A defect pair of Zr replacing Hf and an O interstitial (Zr_{Hf}–Oᵢ) in monoclinic HfO₂ (charge +1, spin 1/2, about C1 symmetry, nucleus: Zr with 8 O at 2.10 to 2.29 Å, part of the defect, 2.18 Å from the atom with the most spin) was studied in DD-PBE0 on HSE06 geometries (remark: this charge is never the stable one), where its spin density integrated over the atom's Voronoi cell equals -0.014 electrons.